Computed values

According to r²SCAN, interstitial O near the interface of HfO2/SiO2 on Si(110) (1.6 Å into the amorphous HfO2 from interface 3, the second interface of SiO2 with HfO2, bonded to 2 Hf + 1 O at charge 0, bonded to 3 Hf at charge -2) (remark: one site in one model; one charge is only metastable; the defect moves or rebonds away from this site; the same calculation in HSE06 missed its lab check) has an ε(0/-2) − E_VBM, Si of -0.87 eV.

According to TASK, N on Si's site near the interface of SiO2 on Si(001) (model 3) (3.9 Å into the Si from interface 1) (remark: one site in one model; one charge is only metastable; the same calculation in HSE06 missed its lab check) has an ε(+1/0) − E_VBM, Si of -0.37 eV.

According to TASK, a near-interface N vacancy with incorporated H in the Si3N4/Si(001) stack (0.3 Å into the amorphous Si3N4 from interface 1) (remark: one site in one model; the passivant doesn't stay bonded at the defect; the defect moves or rebonds away from this site; includes a wider rearrangement of the stack; its depth differs with its charge; the same calculation in HSE06 missed its lab check) has an ε(+2/0) − E_VBM, Si of 0.48 eV.

At the HISS level, N interstitial near the Si4O5N2–Si(001) interface (1.5 Å into the Si from interface 2, bonded to 3 Si at charge +1, bonded to 2 Si at charge -1) (remark: one site in one model; includes a wider rearrangement of the stack; its rebonding leaves an atom further out short of a bond; the same calculation in HSE06 missed its lab check) shows an ε(0/-1) − E_VBM, Si of 1.13 eV.